When the reaction Ge-O-H* + LaCp3 → Ge-O-La(C5H5)2* + CpH (next cycle's ligand exchange; following O-H* + GeCl4 → O-GeCl3* + HCl and then O-GeCl3* + H2O → O-GeCl2(OH)* + HCl and then O-GeCl2(OH)* + H2O → O-GeCl(OH)2* + HCl and then O-GeCl(OH)2* + H2O → O-Ge(OH)3* + HCl; the grafted Ge is bonded to one O of the surface) on α-cristobalite SiO₂(101) surface with 4.9 single silanol groups/nm² (1.63 nm² cell) is calculated with rev-vdW-DF2//r²SCAN+rVV10 (remark: r2SCAN+rVV10 missed its lab check on barriers), the reaction barrier with respect to the adsorbed initial state is 0.54 eV, the transition state energy E_TS referenced to the non-interacting reactants is -0.76 eV, the reverse barrier from the adsorbed products is 0.37 eV and the effective activation barrier E_eff (maximum height of any state above any preceding state, desorption included) is 0.86 eV.

We ran rev-vdW-DF2//r²SCAN+rVV10 on the etch step (*Ge)3GeBr + H(g) → (*Ge)2GeHBr + *Ge• (H• breaking the Ge-Ge back bond) on (111) surface of germanium with every outermost atom terminated by a single bromine atom (1.25 nm² cell) (remark: r2SCAN+rVV10 missed its lab check on barriers; a lower path may exist; for an etchant aimed at that atom, though a free one may go elsewhere; semilocal DFT tends to lower or remove radicals' barriers; the saddle may be that of another motion) and found that its activation energy E_a with respect to the adsorbed reactant state is 0.19 eV, its transition state energy E_TS referenced to the free reactants is 0.10 eV, its E_a,rev is 1.01 eV and its E_a,overall (largest value of later-state energy minus earlier-state energy) is 0.19 eV.

We ran ωB97M-V//r²SCAN+rVV10 on the etch step *GaCl2 + *N + HF(g) + H2O(g) → *GaCl2-F + *N-H + H2O(g), where F is shared with Ga (HF splitting its H-F bond over GaCl2 and N, with H2O as the proton's relay) on GaN(0001):Cl (3 Cl per 4 top Ga) (1.05 nm² cell) (remark: not checked against measurements; a higher saddle may lie on the way; other bonds change too; the polar slab has an unscreened field; the saddle covers only a later part of the step) and found that its energy barrier from the adsorbed state is 2.46 eV and its apparent activation barrier relative to the separated reactants is 0.89 eV.

We ran HSE06-D3(BJ)//r²SCAN+rVV10 on the reaction O-H* + (O)2Zr(NEtMe)2* → (O)3Zr(NEtMe)* + HNEtMe (later ligand exchange; following O-H* + Zr(NEtMe)4 → O-Zr(NEtMe)3* + HNEtMe and then O-H* + O-Zr(NEtMe)3* → (O)2Zr(NEtMe)2* + HNEtMe; the grafted Zr is bonded to four O of the surface) on hydroxylated monoclinic ZrO2(-111), with 4.5 bridging OH per nm² (1.33 nm² cell) (remark: r2SCAN+rVV10 missed its lab check on barriers; may be largely strain) and found that its activation energy from an intermediate is 0.66 eV and its reverse barrier from the adsorbed products is 0.47 eV.

When the etch step NF3(g) → F (on 1 Ru) + NF2 (on 1 Ru) (NF3 breaking its N-F bond) on bare RuO2(110) (1.18 nm² cell) is calculated with RPBE//r²SCAN+rVV10 (remark: not checked against measurements; its electronic state is in doubt; r2SCAN+rVV10's magnetism here may be an artefact), the energy barrier from the adsorbed state is 0.20 eV, the apparent activation barrier relative to the separated reactants is 0.32 eV, the reverse reaction barrier is 1.92 eV and the overall barrier height, max(E_j − E_i) for state j after state i is 0.32 eV.

When the etch step PF3(g) → F (on 1 Ge) + PF2 (on 1 O) (PF3 breaking its P-F bond) on bare (110) surface of rutile GeO₂ (1.07 nm² cell) is calculated with rev-vdW-DF2//r²SCAN+rVV10 (remark: not checked against measurements; sensitive to the slab's thickness), the activation energy E_a with respect to the adsorbed reactant state is 0.58 eV, the transition state energy E_TS referenced to the free reactants is 0.05 eV, the E_a,rev is 1.26 eV and the E_a,overall (largest value of later-state energy minus earlier-state energy) is 0.58 eV.

We ran HSE06-D3(BJ)//r²SCAN+rVV10 on the ligand transfer F* + NbCl5 → Cl* + NbFCl4, which hands Cl to a top Ga atom (originally bonded to 5 F) on fivefold site on the (011̄2) surface of GaF₃ (2.01 nm² cell) (remark: r2SCAN+rVV10 missed its lab check on barriers; a lower path may exist; no saddle was found; the ligand ends on another atom) and found that its energy barrier from the adsorbed state is 1.22 eV.

When the reaction Si-H + NH3 → Si-NH2 + H2 of one molecule with one Si-H bond in silicon-rich hydrogenated amorphous silicon nitride (SiN:H) with 13% H (modelled as Si52N56H16) (at the bond with the lowest transition state found) is calculated with r²SCAN+rVV10 (remark: barely checked against measurements; the glass is a bond-switching model; probably about 0.2 eV too low, to judge by coupled cluster on molecules), the ΔE‡ relative to the molecule's lowest minimum beside the bond is 1.19 eV.